Computed values

Formula & Symmetry & Case & Method & Result \\
\hline
SiCl3 & C2/m & - & r2SCAN+D3(BJ) & lowest optical phonon at the zone centre (negative if imaginary) 28.86 cm⁻¹ \\
monoclinic Pt$_{2}$SSe$_{2}$Te & Pm, monoclinic & (100) biaxial strain, ε$_{∥}$ = -3.6%, ε$_{⊥}$ = 0 & PBE+D3(BJ) & mean distance to the nearest neighbour 2.459 Å; shortest distance from Pt to its first shell of neighbours 2.369 Å; longest distance from Pt to its first shell of neighbours 2.626 Å \\
orthorhombic Al$_{4}$GaInP$_{6}$ & C222, orthorhombic & ε = +1.5% along [010], all other strain components zero & SevenNet-l3i5 (machine-learned potential) & energy relative to the unstrained cell 1.642 meV/atom; uniaxial stress, positive in tension 1.607 GPa \\
hexagonal VTaN$_{2}$ & P-6m2, hexagonal & under biaxial strain of +2% in the (0001) plane & r2SCAN & lowest optical phonon at the zone centre (negative if imaginary) 211.1 cm⁻¹ \\